Within r2SCAN+D3(BJ)-ATM+SOC, Sc5SiTe4 in I4/m (+3% biaxial strain in the (001) plane) is found to have a near-Fermi-level density of states (DOS, window half-width ≈ 0.2 eV) of 0.610 states/eV per atom.
Within vdW-DF2, Mn2La2O5 in Pbam (+1.5% shear strain between [001] and [010]) is found to have a largest on-site spin moment of 3.367 Bohr magnetons.
AlGa3PAs3 in Pmm2 was studied in HSE06, where its theoretical band-gap energy equals 1.91 eV.
Within vdW-DF3-opt1, CH4As2O in P-421m (at 3 GPa) is found to have a harmonic mean of the directional hole effective masses of 1.193 m0.
TiMgTe2 in P63/mmc was studied in PBEsol, where its formation energy from the elements equals -0.66 eV atom⁻¹.
Within PBEsol, Hg3SnZnTe5 in R3m (remark: doubtful) is found to have a near-Fermi-level density of states (DOS, window half-width ≈ 0.2 eV) of 0.311 states/eV per atom.
Within MACE-MPA-0 (machine-learned potential), PbSnSeTe in I-4m2 is found to have a formation energy from the elements of -0.41 eV atom⁻¹.
Mg4PdHg2 in R-3m (on the lattice of Mg4PdZn2) was studied in HSE06, where its theoretical band-gap energy equals 0.00 eV.
Within optPBE-vdW, TiHf2Zr3Ge2P in Amm2 (Amm2 order with 33% unlike pairs) is found to have a near-Fermi-level density of states (DOS, window half-width ≈ 0.4 eV) of 0.476 states/eV per atom.
Within MVS, W2S3 in P21/m (+0.5% biaxial strain in the (001) plane) is found to have a near-Fermi-level density of states (DOS, window half-width ≈ 0.2 eV) of 0.253 states/eV per atom.
Within r2SCAN+D3(BJ)-ATM, C10H6Cl2N2S2 in P-1 (at 2 GPa) is found to have a harmonic mean of the directional hole effective masses of 4.029 m0.
In in I4/mmm (+1% uniaxial strain along [001]) was studied in PBEsol+D3 (remark: doubtful: the k-mesh, or the interpolation on it, may be too coarse), where its strain energy equals 0.104 meV per atom and its uniaxial stress (tension positive) equals 0.556 GPa.
KHCl2 in P21/m was studied in rev-vdW-DF2, where its effective mass of electrons equals 0.46 m0.
Ta8BP3 in P422 was studied in SCAN (remark: doubtful: it includes the strain energy of another functional's geometry), where its formation energy from the elements equals -0.63 eV atom⁻¹.
Al3B4P5As2 in Imm2 (+1.5% biaxial strain in the (010) plane, other dimensions held) was studied in rMS-RPBEl, where its theoretical band-gap energy equals 0.30 eV.
TiW2ZrC4 in C2/m (+2.4% biaxial strain in the (001) plane) was studied in r2SCAN, where its largest Ti–ligand distance in the first coordination shell equals 2.249 angstrom and its out-of-plane strain ε⊥ for the (001) orientation equals -1.710 %.
SnBa3F2 in Cmcm (at 1 GPa) was studied in HSE06, where its absorption edge at α = 10 μm⁻¹ equals 1.503 eV, its reflectance (589 nm) equals 37.81 %, its refractive index at 589 nm equals 3.156, its absorption index k at 589 nm equals 1.740, its refractive index at 193 nm equals 0.753 and its absorption index k at 193 nm equals 0.999.
Within TASK, Y2Ga4AlInN8 in Amm2 is found to have a harmonic mean of the directional hole effective masses of 2.175 m0.
Within SOGGA11, Al6TeO12 in R-3 (remark: doubtful: it includes the strain energy of another functional's geometry) is found to have a formation energy from the elements of -2.16 eV atom⁻¹.
SnPt2U in P63/mmc was studied in PBEsol+SOC (remark: doubtful), where its near-Fermi-level density of states (DOS, window half-width ≈ 0.2 eV) equals 1.771 states/eV per atom, its largest on-site spin moment equals 0.626 Bohr magnetons and its maximum absolute local orbital moment equals 0.575 Bohr magnetons.
Within sX-LDA, PbIn2Ca in P4/mmm is found to have a theoretical band-gap energy of 0.00 eV.
Within HSE12, Ag3PSe4 in Pmn21 (+3% biaxial strain in the (001) plane) is found to have a theoretical band-gap energy of 1.62 eV.
Within PBEsol, Mo3Ta4 in I4/mmm is found to have a near-Fermi-level density of states (DOS, window half-width ≈ 0.2 eV) of 0.802 states/eV per atom.
calcium orthotellurate in R-3 was studied in HSE06, where its mean atomic volume equals 13.3 Å^3/atom.
Cm3CdO4 in R-3m was studied in r2SCAN, where its largest on-site spin moment equals 6.502 Bohr magnetons.
Within HSE06, KIrTe2 in P-3m1 is found to have a crystallographic density Dx of 7.193 g/cc, an average nearest-neighbor distance of 2.892 angstrom, an a-axis length of 4.092 angstrom, a cell length c of 7.746 angstrom and a mean bond length between the Te site and its 3 nearest neighbours of 2.685 angstrom.
Within SevenNet-0+D3(BJ) (machine-learned potential), ZnLiNaTe2 in P3m1 is found to have a shear modulus (VRH average) of 11.65 GPa, an E_VRH of 30.83 GPa, a c11 of 52.14 GPa, a c12 of 24.83 GPa, a c13 of 18.41 GPa and a c33 of 38.57 GPa.
Within HSE12s, InNiLa2Mg in P4/mmm (+4.5% shear strain between [110] and [001]) is found to have a near-Fermi-level density of states (DOS, window half-width ≈ 0.2 eV) of 0.638 states/eV per atom, a strain energy of 4.464 meV per atom and a shear stress of 1.102 GPa.
Within PET-MAD-S 1.6 (machine-learned potential), W8Ta2Hf in C2/m is found to have a formation energy from the elements of -0.04 eV atom⁻¹.
Al5Cr6Mn in Cmmm was studied in MACE-MPA-0 (machine-learned potential), where its K0 equals 107 GPa.
InAl7As7P in Cm (at 4 GPa) was studied in r2SCAN, where its harmonic mean of the directional hole effective masses equals 0.318 m0.
Zn2Au9Fe in P4/mmm was studied in PET-OMat-S (machine-learned potential), where its mean atomic volume equals 17.1 Å^3/atom.